First-principles data

Q: What does OFR2 give for GaAlB₂N₄ in Amm2, No. 38 (+1.6% biaxial strain in (001), no Poisson relaxation)?
A: The calculated smallest direct gap is 3.185 eV.

Q: What does r²SCAN give for Ga₂Al in C2/m, No. 12?
A: The density of states within about 0.2 eV of the Fermi level is 0.320 states/eV per atom, the mean Fermi velocity is 13.32 10⁵ m/s, the Drude plasma energy (mean over directions) is 10.65 eV and the resistivity times mean free path, ρλ (mean over directions) is 6.945 10⁻¹⁶ Ω m².

Task: estimate the r²SCAN result for Sn₂CGe in P4̄m2, No. 115.
Answer: density 6.146 g/cm³, mean distance to the nearest neighbour 2.387 Å, lattice constant a 3.952 Å, lattice constant c 11.14 Å and mean distance from the Sn site to its first shell of neighbours 2.378 Å

Q: What does MS-B86bl give for RbKO in P42/mmc?
A: The calculated smallest direct gap is 1.818 eV.

Task: estimate the HSE06 result for chalcopyrite CuBSe₂ in I4̄2d, No. 122 (uniaxially strained by -3% along [001]).
Answer: calculated smallest direct gap 2.214 eV, energy relative to the unstrained cell 3.906 meV/atom and uniaxial stress, positive in tension -2.321 GPa

Q: What does HSE06 give for SrMg₄Sc in F4̄3m, No. 216 (uniaxially strained by +1.6% along [110])?
A: The lowest optical phonon at the zone centre (negative if imaginary) is 111.8 cm⁻¹.

Task: estimate the PBEsol result for W₂CuAl₅ in P4/mmm, No. 123.
Answer: formation energy -0.14 eV per atom

Q: What does PBEsol give for MgZn₂P₂ in P3̄m1, No. 164?
A: The bulk modulus is 79 GPa.

Task: estimate the HSE12 result for ZnMoPt₆ in P4/mmm, No. 123 (constrained to the MgMoPt₆ lattice).
Answer: density of states within about 0.2 eV of the Fermi level 0.389 states/eV per atom

Q: What does MACE-MPA-0 (machine-learned potential) give for MgLaPd₂Al in I4̄m2, No. 119?
A: The shear modulus (Hill average) is 20.18 GPa, the Young's modulus (Hill average) is 55.32 GPa, the elastic constant C11 is 89.49 GPa, the elastic constant C12 is 59.40 GPa, the elastic constant C13 is 62.44 GPa and the elastic constant C33 is 96.94 GPa.

Q: What does PBEsol+SOC give for V₃CrRu₄ in Im3̄m, No. 229?
A: The net magnetic moment is 0.43 μB per atom.

Q: What does r2SCAN+rVV10 give for Ga₂Te₅ (digallium pentatelluride) in C2/m, No. 12?
A: The volume is 32.0 Å³ per atom.